{"formula": "L21 ZnCo₂Ge", "case": "on the lattice of FeCo2Ge", "xc": "DFT-PBE", "remark": "without LO-TO splitting", "highest zone-center phonon frequency [cm⁻¹]": 238}